- SiO2(101) (α-cristobalite, 4.9 single silanols/nm²), reaction O-Ta(NMe2)4* + H2O2 → O-Ta(NMe2)3(OOH)* + HNMe2 (co-reactant's ligand exchange; following O-H* + Ta(NMe2)5 → O-Ta(NMe2)4* + HNMe2; the grafted Ta is bonded to one O of the surface), simulation cell of area 1.63 nm²: r2SCAN+rVV10 (remark: charges from the smooth valence density) effective Bader charge at the TS geometry of the Ta atom taking part in the reaction 2.68 e, effective Bader charge at the TS geometry of the N atom taking part in the reaction -1.27 e, effective Bader charge at the TS geometry of the O atom taking part in the reaction -0.74 e, effective Bader charge at the TS geometry of the H atom taking part in the reaction 0.65 e
- baddeleyite-type hafnium oxide, Lu at the Hf position, charge 0, spin 1/2, about C1 symmetry, nucleus: Lu with 7 O at 2.14 to 2.33 Å, part of the defect, 2.25 Å from the atom with the most spin: r2SCAN on HSE06 geometries (remark: a lower, rearranged state exists; the isotropic part lacks core polarization) isotropic hyperfine constant a_iso of lutetium-175 -21.4 MHz, anisotropic ¹⁷⁵Lu hyperfine constant b (A∥ = a + 2b) 2.13 MHz
- the reaction Rh(C2H4)2(Cp)* + H* → Rh(C2H4)2* + CpH* on Rh(100): harmonic transition-state theory on rev-vdW-DF2 (remark: this method missed its lab check on barriers; the path may rise further; the barrier may be far too high, as the path may not begin at the reactant's lowest pose; only an estimate, as no saddle converged) 300 °C reverse rate constant per site at unit coverages, log10(k/s⁻¹) 0.5
- 3C polytype of SiC (F-43m) with zinc substituting for 6.25% of the carbon at a dopant density of 3.0×10²¹ cm⁻³, neutral dopants in a periodic supercell, undoped r2SCAN lattice parameters, without SOC: TASK on r2SCAN geometries (remark: not checked against measurements; the valence band edge is ill-defined) calculated Zn p in-gap level position (minority spin, mean) relative to the valence band maximum 1.84 eV, calculated bottom of the minority-spin zinc p level in the gap above the valence band edge 1.51 eV, calculated maximum energy of the minority-spin Zn p-derived gap states above the VBM 2.31 eV, filling of the minority-spin zinc p level in the gap 51 %, fraction on the zinc atom of the minority-spin Zn p level in the gap 30 %
- zinc-blende GaAs (space group F-43m), O on As's site next to Si on Ga's site, charge +2, Cs symmetry, local vibrational mode: the 2nd highest of 4: r²SCAN harmonic frequency 394 1/cm, harmonic frequency calculated in the 64-atom host supercell with one k-point 397 1/cm, harmonic frequency with the defect's ²⁸Si replaced by ³⁰Si 384 1/cm, harmonic wavenumber after ¹⁶O → ¹⁸O isotopic substitution of the defect's oxygen 393 1/cm
- atomic Cl adsorbed on RhSi(011) (MnP-type, indexed with b < a < c, Si termination) pre-dosed to 20.2 Rh per nm², A = 1.58 nm²: rev-vdW-DF2 net adsorbate charge (Bader partitioning of the electron density) -0.40 e, change in work function due to adsorption 0.00 eV, wavenumber of the stiffest harmonic adsorbate mode 224 1/cm
- amorphous In-Ga-Zn oxide (In:Ga:Zn = 3:2:1), O atom (bonded to 2 Ga and 1 Zn; 3.01 Å from the defect) at an O vacancy holding one H (charge +1; as H on metal; the missing O was bonded to 1 In, 1 Ga and 2 Zn; nearest metals In at 2.0 Å, Zn at 2.1 Å, Zn at 2.3 Å, Ga at 2.5 Å and In at 3.6 Å): r²SCAN (remark: not checked against measurements; a learned potential made the glass; includes a lasting rearrangement of the glass; without the cell's charged background, about 0.2 eV higher per unit of positive charge; with the core hole its sign may differ) initial-state ΔBE(O 1s) vs. the O mean in the defect-free film 0.30 eV, O 1s binding energy shift in the initial-state approximation, relative to the same atom without the defect 0.21 eV
- freestanding Hf0.5Zr0.5O2 membrane with (100) faces and 6 cation layers, derived from the antipolar orthorhombic Pbca polymorph, indices defined for lattice constants 10.0, 5.2, 5.1 Å, hafnium and zirconium occupying alternate planes, double-sided adsorption with 1 HCl per side in a 27 Å² cell: PBEsol on r2SCAN+rVV10 geometries (remark: not checked against measurements) surface energy γ (mean of both faces, relative to the crystal and free HCl at 0 K) 0.66 J/m², energy measured from the monoclinic (P21/c) bulk and a reservoir of free HCl at 0 K 224.2 meV per cation, total energy of the corresponding bulk phase relative to the bulk m-phase (P21/c) 40.9 meV per cation